PBEsol ΔSCF on r²SCAN+rVV10 geometries gives a C atom (in C5O5W; bonded to O and W; one of 5 alike) of the adsorbed product of the step W(CO)6 → W(CO)5* + CO* on bare TiN (100) substrate (coverage 0.86 per nm²) (remark: its lab check passed, but had no case like this; the program warned about the relaxation's electronic state; the product may have lower forms) a C 1s core-level binding energy (CLBE, Fermi-level reference, aligned to one measured peak) of 285.77 eV.
PBEsol ΔSCF on r²SCAN+rVV10 geometries gives a C atom (bonded to N and 3 C; one of 2 alike) of intact adsorbed W(NtBu)2(NMe2)2 on amorphous Al2O3 with 7.2 OH per nm² (coverage 0.45 per nm²) (remark: its lab check passed, but had no case like this; one small patch, and a learned potential made the glass; the surface is metastable, as it has a lower form; at best metastable, as a reacted form is lower) a C 1s binding energy (referenced to the vacuum level of the adsorbate-free surface, calibrated to one measured line) of 291.17 eV.
r²SCAN ΔSCF on r²SCAN+rVV10 geometries predicts that a C atom (in a molecule with no bond to the surface; bonded to N and 3 C; one of 2 alike) of intact adsorbed W(NtBu)2(NMe2)2 on OH-terminated α-cristobalite SiO$_2$(101) bearing 4.9 single Si–OH groups per square nanometer (coverage 0.61 per nm²) (remark: its lab check passed, but had no case like this) has a C 1s binding energy (referenced to the vacuum level of the adsorbate-free surface, calibrated to one measured line) of 291.28 eV.
PBEsol ΔSCF on r²SCAN+rVV10 geometries predicts that a C atom (in C4F4; bonded to 2 F and C, and to O of the surface) of reacted hexafluorobutadiene (split into C4F4 (on Hf and O) and 2 × F (on Hf)) on pristine (001) facet of m-HfO$_2$ (coverage 0.95 per nm²) (remark: its lab check passed, but had no case like this; the surface is metastable, as it has a lower form; other products may be lower; less sure, as electrons probably drifted into a level that the hole pulls down) has a C 1s binding energy (referenced to the vacuum level of the adsorbate-free surface, calibrated to one measured line) of 296.31 eV.
PBEsol ΔSCF on r²SCAN+rVV10 geometries gives a C atom (in C5O5W; bonded to O and W, and to Cu of the surface; one of 2 alike) of the adsorbed product of the step W(CO)6 → W(CO)5* + CO* on bare Cu(111) (coverage 1.14 per nm²) (remark: its lab check passed, but had no case like this; the product may have lower forms) a C 1s core-level binding energy (CLBE, Fermi-level reference, aligned to one measured peak) of 286.02 eV.
r²SCAN ΔSCF on r²SCAN+rVV10 geometries gives a C atom (in C2H5S; bonded to 3 H and C) of reacted EtSH (split into C2H5S (on Zn) and H (on O)) on clean (10-10) surface of wurtzite ZnO (coverage 0.75 per nm²) (remark: its lab check passed, but had no case like this; other products may be lower) a C 1s binding energy (referenced to the vacuum level of the adsorbate-free surface, calibrated to one measured line) of 289.85 eV.
PBEsol ΔSCF on r²SCAN+rVV10 geometries gives a C atom (bonded to 3 H and N; one of 6 alike) of intact adsorbed SiH(NMe2)3 on hydroxylated monoclinic ZrO$_2$(-111) surface (4.5 bridging OH/nm²) (coverage 0.75 per nm²) (remark: its lab check passed, but had no case like this; a bond of the surface opens) a C 1s binding energy (referenced to the vacuum level of the adsorbate-free surface, calibrated to one measured line) of 290.49 eV.
PBEsol ΔSCF on r²SCAN+rVV10 geometries gives a C atom (in C6H18N3Zr; bonded to 3 H and N; one of 6 alike) of the adsorbed product of the step O-H* + Zr(NMe2)4 → O-Zr(NMe2)3* + HNMe2 on hydroxylated hexagonal La2O3(0001), with 10.0 OH per nm² (coverage 0.83 per nm²) (remark: its lab check passed, but had no case like this; one of several forms of this termination; the surface is metastable, as it has a lower form; the product may have lower forms; a little less sure, as it converged slowly) a C 1s binding energy (referenced to the vacuum level of the adsorbate-free surface, calibrated to one measured line) of 288.90 eV.
RPBE ΔSCF on r²SCAN+rVV10 geometries gives a C atom (in C5O5W; bonded to O and W, and to Ir of the surface; one of 2 alike) of the adsorbed product of the step W(CO)6 → W(CO)5* + CO* on clean (111) surface of iridium (coverage 0.98 per nm²) (remark: its lab check passed, but had no case like this; the product may have lower forms) a C 1s core-level binding energy (CLBE, Fermi-level reference, aligned to one measured peak) of 285.38 eV.